DFT results

fluorite CaF<sub>2</sub>, Br at the F position (Br<sub>F</sub>) / r2SCAN / Bader charge on Br for defect charge state q = +2 0.47 e / Bader charge on Br for defect charge state q = +1 -0.13 e / Bader charge on Br for defect charge state q = 0 -0.68 e / Bader charge on Br for defect charge state q = -1 -0.70 e